At the rev-vdW-DF2 level, a neutral lanthanum antisite on the rhodium site (La(Rh)) in La4Rh (I41/amd) (30-atom cell) shows an electronic DOS in a window of about ±0.4 eV centered on the Fermi energy of 1.176 states/eV per atom.
According to DFT-HSE06, a neutral Pt interstitial in Pt5AlSn (P4/mmm) (28-atom cell) has an electronic DOS in a window of about ±0.4 eV centered on the Fermi energy of 0.336 states/eV per atom.
At the HISS level, a 2D slab of WSTe (Imm2) (1 layer) shows a calculated min. direct gap of 1.762 eV and a harmonic mean of the directional hole effective masses of 0.366 m_0.
According to DFT-HSE06, RhPt2Pd8(001) surface (C2/m) (11.8 Å film) has a vacuum work function of 4.94 eV.
At the EAM (force field) level, Ni3Pt5Pd6Al2 (C2) shows a volume per atom of 14.1 Å3/atom.
At the DFT-HSE06 level, a neutral hafnium vacancy (V(Hf)) in HfZr2CrN4 (I-4m2) (32-atom cell) shows an electronic DOS in a window of about ±0.4 eV centered on the Fermi energy of 0.206 states/eV per atom, a DOS spin polarization near E_F of 15.58 % and a maximum atom-resolved spin moment of 3.053 Bohr magnetons.
According to PBEsol+U, Mg2ZrTiO6 (R3) has an average electron effective mass of 1.99 m_0.
According to DFT-r2SCAN, Cd4HgSSe4(100) surface (Imm2) (8.6 Å film) has a surface formation energy of 0.33 J/m².
According to vdW-DF3-opt1, a chlorine-for-tellurium substitution (Cl(Te)) in merenskyite (PdTe2) (1 in 36) (remark: doubtful: it includes the strain energy of another functional's geometry) has a substitutional energy of -0.30 eV.
According to TM, a neutral magnesium antisite on the indium site (Mg(In)) in Mg3La3AuIn2 (P31m) (27-atom cell, from the pure elements) (remark: doubtful: it includes the strain energy of another functional's geometry) has a ΔE_f of 1.28 eV.
According to DFT-HSE06, a tantalum-for-hafnium substitution (Ta(Hf)) in HfNiCuIn (P-3m1) (1 in 8) (remark: doubtful: it includes the strain energy of another functional's geometry) has a substitutional energy of 1.14 eV.
At the HSEsol level, Cs2In2As2O(010) surface (C2/m) (8.7 Å film) shows a calculated band gap E_g of 1.45 eV.
According to DFT-PBEsol, a manganese-for-titanium substitution (Mn(Ti)) in Ruddlesden–Popper Sr3Ti2O7 (1 in 8) has a substitutional energy of 4.16 eV.
According to DFT-r2SCAN, a neutral tungsten vacancy (V(W)) in NbWCr2 (P4/mmm) (32-atom cell) has an electronic DOS in a window of about ±0.4 eV centered on the Fermi energy of 0.876 states/eV per atom.
At the DFT-HSE06 level, AgAl3(110) surface (P4/nmm) (6.1 Å film) (remark: doubtful: it includes the strain energy of another functional's geometry) shows a surface formation energy of 1.02 J/m².
According to DFT-HSE06, a neutral Pt vacancy in CaPtP (P-3m1) (54-atom cell, from the pure elements) (remark: doubtful: it includes the strain energy of another functional's geometry) has a ΔE_f of 1.89 eV.
At the PBEsol+DMFT level, a bismuth-for-antimony substitution (Bi(Sb)) in Mn2AsSb (P-6m2) (16.7% Bi) shows a largest persistent d-electron local moment in the paramagnet of 2.730 Bohr magnetons and a largest instantaneous d-shell magnetic moment of 3.065 Bohr magnetons.
At the PET-OMat-S (machine-learned potential) level, a hafnium-for-titanium substitution (Hf(Ti)) (3-fold site) in Ti2W2C3 (R3m) (1 in 8) shows a substitutional energy of 0.10 eV.
At the DFT-HSE06 level, Ca2Ru3O8(110) surface (C2/m) (9.9 Å film) (remark: doubtful: it includes the strain energy of another functional's geometry) shows a surface formation energy of 0.89 J/m².
At the DFT-HSE06 level, a tungsten-for-vanadium substitution (W(V)) (site 1 of 5) in V11Ru (C2/m) (1 in 22) shows a substitutional energy of -0.04 eV.
According to r2SCAN+D3(BJ)-ATM, a sheet of TaTi2Sn2Se10 (C2/m) (1 layer) has a cleaving energy of 0.29 J/m².
At the DFT-r2SCAN level, wolframite-type ScNbO4(110) surface (11.0 Å film) shows an E_vac − E_VBM of 6.74 eV.
According to DFT-PBEsol, a neutral bismuth antisite on the yttrium site (Bi(Y)) (11-fold site) in Y6CuBi2 (P31m) (27-atom cell) has a DOS spin polarization near E_F of -0.02 %.
At the DFT-HSE06 level, KTlCl4(001) surface (I41/a) (7.5 Å film) shows an electron affinity χ of 4.44 eV.
According to DFT-HSE06, a neutral lanthanum antisite on the copper site (La(Cu)) (next to 6 Cu and 6 La) in La3Cu8Zn (P3m1) (36-atom cell) has an electronic DOS in a window of about ±0.4 eV centered on the Fermi energy of 0.423 states/eV per atom.
According to DFT-r2SCAN, a neutral carbon vacancy (V(C)) (site 1 of 3) in ZrTi7C4 (Pm) (36-atom cell, from the pure elements) has a ΔE_f of 2.99 eV.
At the DFT-r2SCAN level, a film with its surfaces parallel to the (10-11) planes of Sr4In2Ga (about 14 Å thick (on the ordered crystal's own axes), with La for the outermost Sr) shows a vacuum work function of 2.93 eV.
According to DFT (LDA), a neutral aluminum antisite on the gallium site (Al(Ga)) in a sheet of GaAlSe3 (30-atom cell) has a calculated largest gap near E_F of 1.807 eV and a calculated E_LUMO − E_HOMO of 1.807 eV.
According to DFT-r2SCAN, Ni substituting for Co in Heusler TiCo2Al (Fm-3m) (1 in 16) has an electronic DOS in a window of about ±0.4 eV centered on the Fermi energy of 0.327 states/eV per atom, a DOS spin polarization near E_F of 88.99 %, a net spin magnetisation per cell of 9 Bohr magnetons and a maximum atom-resolved spin moment of 0.900 Bohr magnetons.
At the DFT-PBEsol level, Sc4C2SSe (P-6m2) shows a volume per atom of 15.4 Å3/atom.
At the DFT-r2SCAN level, Ti2B (C2/m) shows a ΔH_f of -0.58 eV/atom.
At the DFT-r2SCAN level, a copper-for-platinum substitution (Cu(Pt)) (next to 4 Ge, 3 Pd and 3 Pt) in PdPt2NiGe2 (P3m1) (1 in 12) shows a substitutional energy of 1.17 eV.